First-principles data

Calculations on the (010) surface of CdZnSeTe (Cc) (12.9 Å film) with r2SCAN yield an ionization potential (IP) of 5.69 eV. Calculations on a neutral native nitrogen interstitial in Sc₂InN₃ (Pmmm) (24-atom supercell, referenced to the pure elements) with HSE06 (remark: doubtful: it includes the strain energy of another functional's geometry) yield a formation energy of 3.69 eV. With v2-sregTM, we obtain for the (100) InBiO₄ surface (Cmmm) (10.2 Å thick film) a calculated electronic band gap of 0.00 eV. With LDA, we obtain for Sc4SiS3 (I4/mmm) a density of states within about 0.4 eV of the Fermi energy of 0.382 states/eV per atom. With PBEsol, we obtain for a (110) slab of CuV₂O₆ (copper metavanadate) (P1̄) (9.6 Å thick film) an ionization potential (IP) of 7.82 eV. With v2-sregTM, we obtain for Mg₂Y₃In (P4/mmm) a density of states within about 0.2 eV of the Fermi energy of 0.960 states/eV per atom. Calculations on the (101) surface of ZnAl2Se4 (I-42m) (4.9 Å film) with r2SCAN yield a γ_surf of 0.48 J/m². With r2SCAN, we obtain for Ba₂OHI (C2/m) an enthalpy of formation of -2.05 eV atom⁻¹. Calculations on the (101̄0) Y₃NiAl₃Ge₂ surface (P6̄2m) (11.9 Å thick film) with r²SCAN+rVV10 yield a vacuum work function of 3.12 eV. With LDA, we obtain for the (110) Ru₄AuAl₅ surface (P4/mmm) (4.3 Å thick film) a density of states within about 0.2 eV of the Fermi energy of 1.147 states/eV per atom. With PBEsol, we obtain for Al substituting for Ni in CuAl2-type Ta2Ni (I4/mcm) (1 in 8) a substitutional energy of 0.56 eV. With HSEsol, we obtain for a neutral La vacancy in LaCoZn (P31m) (27-atom cell) a density of states within about 0.4 eV of the Fermi energy of 0.505 states/eV per atom.